First-principles data

At the r²SCAN+rVV10 level, a neutral boron antisite on the iron site in Rh5FeTi2B2 (P4/mbm) (simulation box of 40 atoms) shows a density of states within about 0.4 eV of the Fermi level of 0.599 states/eV per atom, a spin polarisation near the Fermi level of -33.14 %, a net spin moment of the cell of 9.713 μB and a largest spin moment on one atom of 3.457 μB.